Cu2Pt3 (space group No. 83), neutral copper vacancy, 30-atom cell, Pt-rich by DFT (r2SCAN) -> formation energy 1.02 eV
SnHfSi2O8 (space group No. 65), neutral hydrogen interstitial, 48-atom cell, from the pure elements by hybrid DFT (HSE06) (remark: doubtful: it includes the strain energy of another functional's geometry) -> formation energy 2.68 eV
SnSi10C (space group No. 6), neutral antisite silicon on the carbon sublattice, 72-atom cell, from the pure elements by DFT (r2SCAN) -> formation energy -1.64 eV
Ba2ZnReO6 (space group Fm-3m), neutral Re vacancy, 40-atom cell, from the pure elements by MS-B86bl (remark: doubtful: it includes the strain energy of another functional's geometry) -> formation energy 7.35 eV
Al2ZnCu3 (space group No. 74), neutral antisite aluminum on the zinc sublattice, 24-atom cell, from the pure elements by SOGGA (remark: doubtful: it includes the strain energy of another functional's geometry) -> formation energy 0.08 eV
Pt4ScCa2Si3 (space group No. 21), neutral silicon vacancy (5-fold site), 30-atom cell, from the pure elements by DFT (r2SCAN) (remark: doubtful: it includes the strain energy of another functional's geometry) -> formation energy 2.02 eV
Cd3Mg2S5 (space group No. 160), neutral sulfur vacancy (site 4 of 5), 30-atom cell, from the pure elements by PET-OMat-S (machine-learned potential) -> formation energy 2.94 eV
Hf2STe3 (space group No. 12), neutral hafnium vacancy (8-fold site), 36-atom cell, from the pure elements by r²SCAN+rVV10 (remark: doubtful: it includes the strain energy of another functional's geometry) -> formation energy 5.27 eV